{"formula": "BaZnPb", "sg": "P63/mmc", "case": "Cd substituting for Zn, 1 in 8", "xc": "DFT (PBEsol)", "substitutional energy [eV]": -0.13}
{"formula": "rhombohedral InHf₆N", "sg": "R3̄", "case": "P_{N} defect, 1 in 4", "xc": "DFT (LDA)", "remark": "doubtful: it includes the strain energy of another functional's geometry", "substitutional energy [eV]": 3.13}
{"formula": "tetragonal Ca₅Ge₃", "sg": "I4/mcm", "case": "Sb_{Ge} defect (8-fold site), 1 in 12", "xc": "MS-PBEl", "remark": "doubtful: it includes the strain energy of another functional's geometry", "substitutional energy [eV]": -1.39}
{"formula": "orthorhombic Al₃ZnAg₄La₂", "sg": "C222", "case": "Si_{Al} defect (4-fold site), 1 in 9", "xc": "PET-OMAD-S (machine-learned potential)", "substitutional energy [eV]": -0.26}
{"formula": "monoclinic Ti₈C₃N₂", "sg": "C2/m", "case": "Pb_{Ti} defect (next to 3 C and 1 N), 1 in 16", "xc": "DFT (r2SCAN)", "substitutional energy [eV]": 5.58}
{"formula": "Fe3Si", "sg": "Fm-3m", "case": "Ru substituting for Si, 1 in 8", "xc": "DFT (PBEsol)", "substitutional energy [eV]": 2.57}
{"formula": "hexagonal Rh₆SrAs₄", "sg": "P6̄m2", "case": "Sb_{As} defect (9-fold site), 1 in 12", "xc": "rev-vdW-DF2", "remark": "doubtful: it includes the strain energy of another functional's geometry", "substitutional energy [eV]": 1.04}
{"formula": "laitakarite (Bi₄Se₃)", "case": "Be_{Bi} defect (3-fold site), 1 in 16", "xc": "r2SCAN+rVV10", "substitutional energy [eV]": 2.01}
{"formula": "triclinic Zr₃Y₄O₁₂", "sg": "P1̄", "case": "P_{O} defect (site 1 of 6), 1 in 24", "xc": "MACE-MPA-0 (machine-learned potential)", "substitutional energy [eV]": 6.80}
{"formula": "D03 Fe₃Ge", "case": "Mo_{Fe} defect (next to 4 Fe and 4 Ge), 1 in 24", "xc": "r2SCAN+rVV10", "remark": "doubtful: it includes the strain energy of another functional's geometry", "substitutional energy [eV]": 0.38}
{"formula": "tetragonal CuAg₂SbS₄", "sg": "I4̄2m", "case": "Cl_{S} defect, 1 in 16", "xc": "DFT (r2SCAN)", "substitutional energy [eV]": -0.73}
{"formula": "δ-MoN", "sg": "P63mc", "case": "Re substituting for Mo (site 1 of 2), 1 in 16", "xc": "WC", "remark": "doubtful: it includes the strain energy of another functional's geometry", "substitutional energy [eV]": 1.43}
{"formula": "trigonal Mo₃TaS₇Se", "sg": "P3m1", "case": "As_{Se} defect, 1 in 4", "xc": "r2SCAN+D3(BJ)+SOC", "remark": "doubtful: it includes the strain energy of another functional's geometry", "substitutional energy [eV]": 1.60}
{"formula": "MgRuRhSi", "sg": "F-43m", "case": "Ge substituting for Si, 1 in 8", "xc": "r2SCAN-L", "remark": "doubtful: it includes the strain energy of another functional's geometry", "substitutional energy [eV]": 0.61}
{"formula": "cubic AgAuTiMg", "sg": "F4̄3m", "case": "Cu_{Ag} defect, 1 in 8", "xc": "DFT (PBEsol)", "substitutional energy [eV]": 0.03}
{"formula": "anticotunnite lithia", "case": "Au_{Li} defect (4-fold site), 1 in 32", "xc": "DFT (r2SCAN)", "substitutional energy [eV]": 4.29}
{"formula": "Lu2FeS4", "sg": "Fd-3m", "case": "Se substituting for S, 1 in 16", "xc": "hybrid DFT (HSE06)", "substitutional energy [eV]": 0.36}
{"formula": "rhombohedral MnMgLi₂F₆", "sg": "R3", "case": "Pt_{Li} defect (site 1 of 2), 1 in 8", "xc": "DFT (PBEsol)", "substitutional energy [eV]": 8.53}
{"formula": "tetragonal Sn₂Rh", "sg": "I4/mcm", "case": "Cd_{Sn} defect, 1 in 16", "xc": "r2SCAN+rVV10", "remark": "doubtful", "substitutional energy [eV]": 0.29}
{"formula": "trigonal Nb₅Ta₂TiC₄", "sg": "P3m1", "case": "W_{Ti} defect, 1 in 4", "xc": "DFT (PBEsol)", "substitutional energy [eV]": 0.22}
{"formula": "rhombohedral LaCsTe₂", "sg": "R3m", "case": "Bi_{Te} defect (site 1 of 2), 1 in 14", "xc": "BLYP", "remark": "doubtful: it includes the strain energy of another functional's geometry", "substitutional energy [eV]": 2.63}
{"formula": "3R-copper(I) aluminate", "case": "In_{Cu} defect, 1 in 7", "xc": "hybrid DFT (HSE06)", "remark": "doubtful: it includes the strain energy of another functional's geometry", "substitutional energy [eV]": 1.46}
{"formula": "orthorhombic Al₂O₃ (aluminium oxide)", "sg": "Pbcn", "case": "vanadium substituting for Al, 1 in 16", "xc": "hybrid DFT (HSE06)", "substitutional energy [eV]": 1.06}
{"formula": "Ba2LuIrO6", "sg": "Fm-3m", "case": "Pt substituting for Ir, 1 in 4", "xc": "DFT (PBEsol)", "substitutional energy [eV]": 0.66}